Relaxed structures from a DFT study of Cl on O's site next to Ge on Zr's site in ZrO2 (P21/c)

They can include metastable forms and reference structures, such as a clean host or a free molecule. Learned potentials proposed many of the starting structures, and made any amorphous part.

A periodic cell (ClGeO95Zr47, charge +1), relaxed in HSE06:
144
Lattice="-4.2653 -10.3944 -5.2491 4.2653 -10.3944 5.2491 -11.1837 5.1972 5.2491" pbc="T T T"
Zr -3.359 -10.244 -3.768
O -4.921 -9.09 -2.834
O -4.491 -6.548 -2.515
O -4.502 -11.749 -2.391
O -7.739 -9.477 -1.879
O -2.611 -9.518 -1.852
O -2.574 -14.688 -1.843
O -2.667 -4.305 -1.838
Zr -6.052 -10.613 -1.506
Zr -6.088 -5.481 -1.527
Zr -8.96 -8.026 -1.105
Zr -3.793 -8.034 -1.128
Zr -3.784 -13.236 -1.05
O -2.107 -17.272 -0.777
O -7.255 -12.064 -0.765
O -2.087 -12.104 -0.771
O -12.433 -6.855 -0.769
O -7.263 -6.923 -0.773
O -2.104 -6.892 -0.796
O -5.372 -14.347 -0.099
O -0.205 -14.348 -0.114
O -10.521 -9.111 -0.133
O -5.362 -9.127 -0.141
O -0.238 -9.121 -0.14
O -5.457 -3.979 -0.12
O -0.257 -3.97 -0.08
O -10.546 -3.932 -0.121
O -10.07 -6.464 0.112
O -4.919 -6.472 0.12
O -4.921 -11.666 0.169
O -3.062 -3.488 0.714
O -3.031 -13.915 0.811
O -8.18 -8.711 0.783
O -3.032 -8.699 0.773
O -13.397 -3.491 0.767
O -8.221 -3.477 0.796
Zr -1.365 -17.98 1.086
Zr -6.484 -12.762 1.115
Zr -1.335 -12.769 1.091
Zr -11.634 -7.588 1.091
Zr -6.484 -7.575 1.109
Zr -1.341 -7.572 1.093
Zr -11.654 -2.37 1.096
Zr -6.528 -2.362 1.115
Zr -1.28 -2.45 1.272
Zr 0.891 -10.129 1.446
Zr -4.268 -15.385 1.535
Zr 0.896 -15.385 1.52
Zr -9.386 -10.174 1.531
Zr -4.24 -10.17 1.525
Zr -9.406 -4.981 1.52
Zr -4.235 -4.974 1.521
Zr 0.926 -4.996 1.519
Zr -4.23 0.189 1.515
O -2.579 -16.564 1.85
O -2.534 -11.287 1.829
O -7.686 -6.085 1.823
O -2.537 -6.096 1.838
O -7.713 -0.865 1.815
O -7.696 -11.302 1.862
O -12.813 -6.099 1.85
O -2.549 -0.959 1.862
O -5.822 -14.258 2.506
O -0.737 -14.301 2.498
O -10.955 -9.056 2.503
O -5.812 -9.059 2.509
O -0.613 -9.077 2.501
O -5.804 -3.852 2.483
O -10.977 -3.845 2.495
O -5.807 1.329 2.483
O -0.638 -3.904 2.561
O -5.375 -16.932 2.742
O -0.212 -11.765 2.727
O -10.497 -11.71 2.729
O -10.495 -6.527 2.745
O -0.212 -6.545 2.745
O -10.545 -1.286 2.742
O -5.378 -1.318 2.725
O -5.358 -11.723 2.767
O -5.36 -6.52 2.759
O -8.606 -14.647 3.349
O 1.813 -9.373 3.274
O -3.512 -14.728 3.42
O -8.633 -9.496 3.433
O -3.472 -9.485 3.406
O -8.64 -4.29 3.396
O -3.449 -4.261 3.375
O -8.653 0.955 3.398
Zr -6.935 -15.813 3.725
Zr -12.061 -10.617 3.718
Zr -6.92 -10.605 3.739
Zr -1.787 -10.62 3.715
Zr -12.084 -5.418 3.711
Zr -6.937 -5.401 3.714
Zr -1.777 -5.437 3.736
Zr -12.109 -0.199 3.74
Zr -6.951 -0.162 3.691
Zr 0.246 -13.327 4.122
Zr -9.801 -13.206 4.123
Zr -9.827 -8.006 4.145
Zr 0.487 -8.023 4.135
Zr -9.855 -2.793 4.112
Zr -4.683 -2.8 4.117
Zr -4.7 -13.216 4.152
Zr -4.697 -8.015 4.156
Zr -9.9 2.455 4.21
Cl 2.313 -11.935 4.269
O -2.976 -12.114 4.444
O -8.117 -6.904 4.447
O -8.149 -1.657 4.408
O -8.131 -12.087 4.472
O -2.996 -6.886 4.466
O -11.362 -14.566 4.864
O -1.092 -9.15 5.111
O -6.236 -3.917 5.078
O -6.276 -9.11 5.151
O -5.805 -1.233 5.337
O -10.961 -11.715 5.364
O -0.658 -11.698 5.353
O -5.814 -11.649 5.382
O -10.937 -6.451 5.36
O -5.795 -6.467 5.406
O -0.643 -6.489 5.365
O -10.959 -1.274 5.364
O -10.83 3.692 5.663
O 1.259 -8.764 5.968
O -3.921 -8.699 6.017
O -3.908 -3.499 5.992
O -9.093 -3.441 5.961
O -9.033 1.638 6.008
O -9.105 -8.621 6.087
Zr -2.216 -7.596 6.337
Zr -7.384 -2.31 6.255
Zr -7.394 -7.53 6.363
Zr -5.071 -4.969 6.725
Zr -5.157 -10.132 6.795
O -8.449 -5.855 6.964
O -8.585 -11.263 7.072
O -3.434 -6.121 7.087
O -8.572 -0.907 7.087
O -6.691 -3.774 7.637
O -6.716 -8.949 7.785
O -6.343 -6.306 8.127
Ge -7.717 -4.989 8.522

A periodic cell (ClGeO95Zr47, charge -1), relaxed in HSE06:
144
Lattice="-4.2653 -10.3944 -5.2491 4.2653 -10.3944 5.2491 -11.1837 5.1972 5.2491" pbc="T T T"
Zr -3.367 -10.18 -3.74
O -4.957 -9.096 -2.713
O -4.504 -6.581 -2.528
O -4.503 -11.745 -2.423
O -2.605 -14.687 -1.825
O -7.771 -9.519 -1.845
O -2.613 -9.516 -1.834
O -2.775 -4.478 -1.761
Zr -6.048 -10.606 -1.511
Zr -6.095 -5.489 -1.547
Zr -3.803 -13.219 -1.061
Zr -8.974 -8.026 -1.097
Zr -3.813 -8.033 -1.099
O -2.086 -17.284 -0.791
O -7.243 -12.1 -0.806
O -2.105 -12.089 -0.778
O -7.252 -6.952 -0.794
O -2.08 -6.963 -0.807
O -12.397 -6.89 -0.797
O -5.383 -14.335 -0.11
O -0.237 -14.292 -0.11
O -10.528 -9.12 -0.121
O -5.39 -9.142 -0.1
O -0.221 -9.128 -0.125
O -5.488 -4.002 -0.092
O -0.239 -3.982 -0.068
O -10.512 -3.931 -0.118
O -0.115 -19.357 0.005
O -10.063 -6.46 0.122
O -4.914 -6.482 0.102
O -4.93 -11.661 0.155
O -3.059 -13.88 0.819
O -8.202 -8.682 0.809
O -3.064 -8.689 0.806
O -13.247 -3.533 0.787
O -3.103 -3.463 0.775
O -8.229 -3.446 0.832
Zr -1.31 -17.992 1.086
Zr -6.502 -12.771 1.106
Zr -1.34 -12.762 1.084
Zr -11.651 -7.575 1.094
Zr -6.485 -7.579 1.105
Zr -1.341 -7.588 1.099
Zr -11.617 -2.374 1.111
Zr -6.523 -2.359 1.126
Zr -1.279 -2.424 1.206
Zr -4.265 -15.377 1.54
Zr 0.909 -15.368 1.529
Zr -9.399 -10.166 1.549
Zr -4.257 -10.18 1.541
Zr 0.935 -10.143 1.471
Zr -9.4 -4.982 1.53
Zr -4.243 -4.982 1.523
Zr 0.925 -4.983 1.519
Zr -4.232 0.207 1.513
O -2.574 -16.498 1.832
O -7.683 -11.275 1.844
O -2.547 -11.279 1.827
O -12.813 -6.088 1.848
O -7.668 -6.058 1.798
O -2.524 -6.076 1.815
O -2.519 -0.906 1.78
O -7.697 -0.846 1.811
O -0.76 -14.296 2.502
O -5.819 -14.238 2.512
O -5.826 -9.052 2.523
O -0.702 -9.067 2.499
O -10.959 -9.03 2.516
O -10.957 -3.854 2.514
O -0.664 -3.876 2.54
O -5.812 -3.85 2.503
O -5.818 1.34 2.495
O -0.228 -11.77 2.727
O -5.346 -6.532 2.713
O -0.21 -6.53 2.748
O -5.373 -1.32 2.732
O -5.357 -16.933 2.757
O -10.491 -11.661 2.757
O -5.36 -11.72 2.765
O -10.487 -6.517 2.75
O -10.519 -1.318 2.753
O 1.643 -9.405 3.316
O -8.631 -14.692 3.405
O -3.525 -14.733 3.449
O -3.504 -9.521 3.436
O -8.646 -4.317 3.434
O -3.486 -4.308 3.409
O -8.66 0.934 3.414
O -8.646 -9.513 3.453
Zr -6.937 -15.802 3.726
Zr -12.063 -10.59 3.737
Zr -6.918 -10.595 3.742
Zr -1.78 -10.604 3.705
Zr -12.077 -5.413 3.714
Zr -6.924 -5.408 3.713
Zr -1.784 -5.424 3.73
Zr -12.113 -0.219 3.741
Zr -6.948 -0.173 3.703
Cl 2.384 -12.354 4.018
Zr 0.21 -13.344 4.134
Zr -9.839 -2.798 4.139
Zr -4.692 -2.812 4.141
Zr -9.794 -13.181 4.171
Zr -4.691 -13.204 4.158
Zr -9.823 -7.993 4.164
Zr -4.698 -8.002 4.152
Zr 0.456 -7.996 4.151
Zr -9.904 2.454 4.154
O -2.955 -12.129 4.443
O -8.08 -6.957 4.395
O -2.964 -6.926 4.429
O -8.121 -1.679 4.408
O -8.102 -12.084 4.472
O -1.102 -9.148 5.128
O -6.258 -3.915 5.1
O -6.265 -9.109 5.155
O -5.771 -6.431 5.286
O -0.646 -11.694 5.351
O -10.937 -11.591 5.363
O -5.786 -11.636 5.379
O -0.657 -6.463 5.373
O -10.951 -6.448 5.353
O -10.957 -1.274 5.369
O -5.79 -1.234 5.354
O -10.854 3.793 5.582
O -3.94 -8.66 6.044
O 1.229 -8.704 6.021
O -3.922 -3.479 6.016
O -9.099 -3.398 6.019
O -9.05 1.672 6.033
O -9.113 -8.622 6.113
Zr -2.226 -7.575 6.348
Zr -7.357 -2.317 6.304
Zr -7.348 -7.517 6.364
Zr -5.164 -10.131 6.802
O -8.45 -5.879 6.835
Zr -5.121 -4.994 6.757
O -3.352 -6.029 7.034
O -8.571 -11.273 7.07
O -8.552 -0.868 7.081
O -6.607 -3.705 7.674
O -6.775 -9.079 7.789
O -6.025 -6.632 7.824
Ge -7.786 -4.979 8.718

A periodic cell (ClGeO95Zr47, charge +1), relaxed in DD-r2SCAN (20.6% exact exchange):
144
Lattice="-4.2734 -10.3983 -5.2344 4.2734 -10.3983 5.2344 -11.1317 5.1992 5.2344" pbc="T T T"
Zr -3.371 -10.254 -3.754
O -4.929 -9.092 -2.815
O -4.481 -6.553 -2.514
O -4.492 -11.752 -2.391
O -7.744 -9.507 -1.851
O -2.594 -14.718 -1.815
O -2.631 -9.545 -1.825
O -2.689 -4.336 -1.809
Zr -6.039 -10.611 -1.501
Zr -6.077 -5.48 -1.522
Zr -8.942 -8.024 -1.1
Zr -3.79 -8.032 -1.122
Zr -3.782 -13.235 -1.046
O -2.084 -17.306 -0.797
O -7.219 -12.096 -0.785
O -2.069 -12.132 -0.788
O -7.227 -6.953 -0.789
O -12.385 -6.881 -0.787
O -2.084 -6.921 -0.814
O -5.366 -14.355 -0.091
O -0.214 -14.354 -0.106
O -10.5 -9.118 -0.125
O -5.357 -9.133 -0.131
O -0.246 -9.128 -0.131
O -5.452 -3.983 -0.108
O -0.263 -3.977 -0.071
O -10.524 -3.936 -0.112
O -10.035 -6.465 0.108
O -4.897 -6.474 0.115
O -4.899 -11.669 0.163
O -3.066 -3.471 0.731
O -3.037 -13.897 0.83
O -8.174 -8.688 0.805
O -3.039 -8.679 0.794
O -13.378 -3.47 0.786
O -8.215 -3.454 0.819
Zr -1.352 -17.995 1.08
Zr -6.461 -12.773 1.113
Zr -1.327 -12.779 1.088
Zr -11.597 -7.595 1.09
Zr -6.461 -7.583 1.109
Zr -1.332 -7.582 1.092
Zr -11.619 -2.378 1.094
Zr -6.507 -2.37 1.117
Zr -1.277 -2.453 1.265
Zr 0.895 -10.142 1.446
Zr -4.251 -15.397 1.532
Zr 0.896 -15.396 1.518
Zr -9.357 -10.183 1.528
Zr -4.226 -10.18 1.524
Zr -9.376 -4.99 1.518
Zr -4.221 -4.984 1.52
Zr 0.924 -5.003 1.516
Zr -4.216 0.184 1.512
O -2.548 -16.55 1.825
O -7.649 -11.28 1.836
O -2.503 -11.268 1.806
O -12.756 -6.078 1.825
O -7.641 -6.063 1.8
O -2.505 -6.075 1.813
O -2.519 -0.936 1.831
O -7.667 -0.841 1.789
O -5.802 -14.261 2.507
O -0.737 -14.303 2.5
O -10.923 -9.058 2.504
O -5.795 -9.06 2.512
O -0.608 -9.081 2.502
O -5.788 -3.853 2.488
O -10.945 -3.846 2.496
O -5.79 1.331 2.484
O -0.636 -3.9 2.56
O -5.343 -16.942 2.73
O -0.193 -11.769 2.715
O -10.45 -11.717 2.717
O -10.45 -6.533 2.732
O -5.328 -6.525 2.748
O -0.193 -6.55 2.733
O -10.5 -1.291 2.731
O -5.347 -1.323 2.714
O -5.326 -11.73 2.755
O 1.809 -9.413 3.29
O -3.507 -14.759 3.434
O -8.584 -14.672 3.36
O -8.616 -9.526 3.449
O -3.469 -9.514 3.42
O -8.624 -4.32 3.413
O -3.446 -4.288 3.389
O -8.633 0.929 3.41
Zr -6.9 -15.813 3.715
Zr -12.012 -10.615 3.708
Zr -6.887 -10.605 3.732
Zr -1.768 -10.62 3.706
Zr -12.037 -5.415 3.701
Zr -6.904 -5.399 3.709
Zr -1.757 -5.436 3.727
Zr -12.06 -0.195 3.732
Zr -6.917 -0.159 3.683
Zr 0.253 -13.327 4.115
Zr -9.762 -13.207 4.114
Zr -4.673 -13.216 4.143
Zr -9.787 -8.005 4.136
Zr -4.672 -8.013 4.148
Zr 0.5 -8.024 4.125
Zr -9.815 -2.791 4.104
Zr -4.657 -2.796 4.11
Cl 2.364 -12.004 4.2
Zr -9.856 2.46 4.197
O -8.074 -12.118 4.439
O -2.931 -12.146 4.413
O -8.061 -6.933 4.418
O -2.954 -6.915 4.433
O -8.09 -1.687 4.374
O -11.327 -14.577 4.861
O -1.078 -9.156 5.104
O -6.25 -9.116 5.147
O -6.209 -3.922 5.077
O -10.902 -11.715 5.344
O -0.628 -11.7 5.334
O -10.88 -6.451 5.34
O -0.613 -6.49 5.345
O -10.901 -1.273 5.344
O -5.761 -1.232 5.318
O -5.771 -11.653 5.363
O -5.752 -6.469 5.389
O -10.776 3.697 5.638
O -3.907 -8.678 6.023
O 1.26 -8.745 5.972
O -3.896 -3.473 6.001
O -9.066 -3.415 5.972
O -8.999 1.658 6.011
O -9.078 -8.596 6.097
Zr -7.338 -2.318 6.24
Zr -2.185 -7.604 6.32
Zr -7.352 -7.535 6.35
Zr -5.037 -4.975 6.712
Zr -5.12 -10.143 6.776
O -8.375 -5.827 6.92
O -8.515 -11.241 7.03
O -3.38 -6.097 7.046
O -8.503 -0.882 7.048
O -6.655 -3.771 7.633
O -6.675 -8.95 7.771
O -6.289 -6.298 8.105
Ge -7.666 -4.99 8.506

A periodic cell (ClGeO95Zr47, charge -1), relaxed in DD-r2SCAN (20.6% exact exchange):
144
Lattice="-4.2734 -10.3983 -5.2344 4.2734 -10.3983 5.2344 -11.1317 5.1992 5.2344" pbc="T T T"
Zr -3.368 -10.199 -3.728
O -4.951 -9.094 -2.722
O -4.5 -6.584 -2.527
O -4.492 -11.749 -2.43
O -2.624 -14.716 -1.803
O -2.634 -9.556 -1.804
O -7.769 -9.546 -1.823
O -2.796 -4.521 -1.737
Zr -6.035 -10.608 -1.513
Zr -6.08 -5.48 -1.536
Zr -3.8 -13.218 -1.062
Zr -8.953 -8.023 -1.097
Zr -3.802 -8.032 -1.101
O -2.073 -17.303 -0.804
O -7.209 -12.132 -0.83
O -2.086 -12.122 -0.799
O -7.214 -6.981 -0.817
O -2.053 -7.003 -0.831
O -12.346 -6.919 -0.817
O -5.377 -14.344 -0.106
O -0.245 -14.311 -0.104
O -10.503 -9.129 -0.117
O -5.378 -9.148 -0.104
O -0.223 -9.144 -0.115
O -5.472 -4.002 -0.084
O -0.243 -3.989 -0.066
O -10.497 -3.938 -0.111
O -0.162 -19.382 -0.049
O -4.909 -11.664 0.143
O -10.025 -6.462 0.111
O -4.891 -6.481 0.094
O -3.066 -13.862 0.835
O -8.193 -8.658 0.827
O -3.066 -8.668 0.824
O -13.261 -3.491 0.811
O -3.098 -3.441 0.781
O -8.224 -3.423 0.853
Zr -1.315 -17.99 1.089
Zr -6.481 -12.784 1.1
Zr -1.329 -12.772 1.079
Zr -11.611 -7.586 1.088
Zr -6.46 -7.585 1.101
Zr -1.323 -7.605 1.096
Zr -11.578 -2.384 1.109
Zr -6.498 -2.369 1.123
Zr -1.273 -2.429 1.185
Zr -4.252 -15.385 1.533
Zr 0.91 -15.384 1.524
Zr -9.365 -10.177 1.538
Zr -4.238 -10.19 1.531
Zr 0.973 -10.172 1.47
Zr -9.369 -4.994 1.523
Zr -4.224 -4.991 1.517
Zr 0.924 -4.99 1.512
Zr -4.218 0.201 1.506
O -2.487 -0.883 1.745
O -2.544 -16.478 1.809
O -7.634 -11.255 1.81
O -2.512 -11.259 1.798
O -12.755 -6.067 1.819
O -2.489 -6.056 1.782
O -7.617 -6.029 1.764
O -7.646 -0.826 1.784
O -0.752 -14.294 2.502
O -5.802 -14.242 2.511
O -5.804 -9.055 2.515
O -0.675 -9.066 2.51
O -10.923 -9.033 2.513
O -10.929 -3.859 2.511
O -5.795 -3.852 2.507
O -0.661 -3.869 2.532
O -5.797 1.343 2.493
O -5.327 -16.942 2.74
O -0.205 -11.771 2.711
O -10.444 -11.667 2.741
O -5.326 -11.728 2.748
O -10.442 -6.526 2.731
O -5.311 -6.537 2.696
O -0.19 -6.533 2.732
O -10.472 -1.33 2.737
O -5.337 -1.326 2.718
O 1.683 -9.421 3.337
O -8.621 -14.725 3.421
O -3.495 -9.549 3.442
O -3.479 -4.334 3.415
O -8.635 0.905 3.422
O -3.521 -14.763 3.462
O -8.631 -9.56 3.462
O -8.634 -4.357 3.453
Zr -6.905 -15.805 3.712
Zr -12.017 -10.588 3.724
Zr -6.879 -10.592 3.728
Zr -1.758 -10.603 3.693
Zr -12.023 -5.414 3.708
Zr -6.895 -5.413 3.708
Zr -1.763 -5.422 3.716
Zr -12.064 -0.22 3.728
Zr -6.911 -0.174 3.692
Cl 2.422 -12.399 3.93
Zr 0.235 -13.338 4.121
Zr -9.745 -13.164 4.148
Zr -4.664 -13.204 4.147
Zr -9.776 -7.998 4.146
Zr -4.669 -8.001 4.136
Zr 0.469 -7.996 4.135
Zr -9.798 -2.8 4.129
Zr -4.668 -2.813 4.134
Zr -9.858 2.451 4.132
O -8.002 -7.024 4.323
O -2.911 -12.162 4.408
O -8.032 -12.123 4.431
O -2.919 -6.954 4.392
O -8.061 -1.713 4.37
O -1.084 -9.153 5.12
O -6.227 -9.121 5.141
O -6.233 -3.922 5.105
O -0.617 -11.695 5.328
O -10.877 -11.609 5.343
O -10.894 -6.459 5.326
O -0.627 -6.463 5.35
O -5.726 -6.433 5.262
O -10.898 -1.274 5.345
O -5.748 -1.237 5.333
O -5.742 -11.643 5.358
O -10.797 3.796 5.552
O 1.231 -8.684 6.023
O -3.918 -8.644 6.041
O -3.912 -3.458 6.025
O -9.073 -3.365 6.028
O -9.014 1.692 6.035
O -9.079 -8.618 6.105
Zr -2.197 -7.582 6.327
Zr -7.306 -7.531 6.343
Zr -7.316 -2.329 6.289
O -8.392 -5.883 6.699
Zr -5.099 -5.009 6.748
Zr -5.122 -10.144 6.778
O -8.503 -11.259 7.026
O -3.304 -6.006 6.991
O -8.483 -0.843 7.039
O -6.587 -3.704 7.688
O -6.728 -9.098 7.767
O -5.949 -6.666 7.784
Ge -7.704 -4.913 8.82

A periodic cell (ClGeO95Zr47, charge -1), relaxed in r2SCAN:
144
Lattice="-4.2817 -10.4501 -5.2588 4.2817 -10.4501 5.2588 -11.1779 5.2251 5.2588" pbc="T T T"
Zr -3.377 -10.245 -3.748
O -4.97 -9.14 -2.734
O -4.507 -6.618 -2.538
O -4.5 -11.808 -2.442
O -2.631 -14.795 -1.806
O -7.794 -9.597 -1.827
O -2.64 -9.605 -1.808
O -2.798 -4.535 -1.746
Zr -6.052 -10.666 -1.518
Zr -6.098 -5.512 -1.544
Zr -3.813 -13.29 -1.07
Zr -8.985 -8.069 -1.104
Zr -3.817 -8.076 -1.108
O -2.077 -17.399 -0.816
O -7.232 -12.196 -0.837
O -2.092 -12.186 -0.809
O -12.387 -6.958 -0.825
O -7.239 -7.018 -0.826
O -2.061 -7.036 -0.838
O -5.399 -14.416 -0.108
O -0.249 -14.383 -0.106
O -10.543 -9.175 -0.118
O -5.401 -9.194 -0.105
O -0.227 -9.189 -0.118
O -10.536 -3.958 -0.113
O -5.495 -4.023 -0.086
O -0.246 -4.008 -0.068
O -0.16 -19.487 -0.047
O -4.923 -11.721 0.143
O -10.057 -6.494 0.113
O -4.905 -6.513 0.096
O -3.079 -13.928 0.843
O -8.222 -8.699 0.835
O -3.079 -8.708 0.831
O -13.305 -3.507 0.819
O -3.108 -3.459 0.788
O -8.253 -3.439 0.859
Zr -1.317 -18.08 1.094
Zr -6.502 -12.843 1.107
Zr -1.334 -12.832 1.085
Zr -11.65 -7.619 1.096
Zr -6.483 -7.618 1.107
Zr -1.329 -7.636 1.103
Zr -11.619 -2.391 1.116
Zr -6.521 -2.375 1.129
Zr -1.277 -2.436 1.193
Zr -4.269 -15.459 1.538
Zr 0.911 -15.455 1.529
Zr -9.402 -10.224 1.544
Zr -4.258 -10.236 1.535
Zr 0.964 -10.217 1.475
Zr -9.406 -5.014 1.528
Zr -4.242 -5.011 1.522
Zr 0.924 -5.01 1.517
Zr -4.236 0.206 1.511
O -2.553 -16.558 1.81
O -7.664 -11.308 1.815
O -2.525 -11.312 1.801
O -12.8 -6.092 1.822
O -7.647 -6.059 1.769
O -2.501 -6.084 1.788
O -2.499 -0.886 1.752
O -7.676 -0.827 1.788
O -0.761 -14.367 2.511
O -5.828 -14.313 2.521
O -10.968 -9.078 2.524
O -5.832 -9.099 2.526
O -0.692 -9.11 2.517
O -10.973 -3.876 2.522
O -5.822 -3.87 2.515
O -0.67 -3.889 2.543
O -5.825 1.349 2.504
O -0.209 -11.831 2.723
O -10.478 -6.56 2.745
O -5.33 -6.57 2.711
O -0.19 -6.566 2.745
O -5.356 -1.334 2.731
O -5.345 -17.028 2.753
O -5.345 -11.788 2.762
O -10.481 -11.726 2.755
O -10.509 -1.335 2.751
O -8.652 -14.802 3.441
O 1.665 -9.485 3.36
O -3.496 -4.358 3.436
O -8.67 0.907 3.444
O -3.536 -14.839 3.48
O -8.663 -9.607 3.481
O -3.514 -9.6 3.463
O -8.667 -4.379 3.471
Zr -6.931 -15.889 3.732
Zr -1.768 -10.66 3.711
Zr -12.062 -10.647 3.744
Zr -6.906 -10.65 3.747
Zr -1.772 -5.454 3.735
Zr -12.069 -5.445 3.726
Zr -6.92 -5.443 3.725
Zr -12.109 -0.224 3.747
Zr -6.939 -0.179 3.711
Cl 2.419 -12.446 3.964
Zr 0.226 -13.407 4.138
Zr -9.839 -2.818 4.146
Zr -4.69 -2.831 4.149
Zr -4.688 -13.275 4.163
Zr -9.787 -13.237 4.166
Zr -9.818 -8.042 4.163
Zr -4.693 -8.045 4.153
Zr 0.462 -8.041 4.152
Zr -9.9 2.46 4.15
O -8.041 -7.052 4.347
O -8.067 -12.185 4.448
O -2.928 -12.224 4.424
O -2.936 -6.991 4.409
O -8.095 -1.725 4.387
O -1.1 -9.2 5.142
O -6.262 -3.944 5.124
O -6.261 -9.166 5.164
O -5.75 -6.466 5.291
O -0.623 -11.752 5.354
O -10.919 -11.668 5.369
O -5.765 -11.699 5.384
O -10.937 -6.49 5.353
O -0.633 -6.495 5.375
O -10.94 -1.279 5.371
O -5.77 -1.242 5.358
O -10.84 3.821 5.573
O -9.117 -8.658 6.135
O -3.941 -8.684 6.075
O 1.227 -8.724 6.057
O -3.931 -3.473 6.056
O -9.111 -3.383 6.061
O -9.055 1.707 6.071
Zr -7.346 -2.336 6.32
Zr -7.339 -7.563 6.375
Zr -2.21 -7.616 6.359
O -8.434 -5.912 6.747
Zr -5.15 -10.19 6.808
Zr -5.123 -5.028 6.775
O -3.325 -6.037 7.021
O -8.541 -11.311 7.055
O -8.521 -0.844 7.066
O -6.615 -3.724 7.716
O -6.763 -9.137 7.803
O -5.988 -6.685 7.832
Ge -7.747 -4.956 8.844
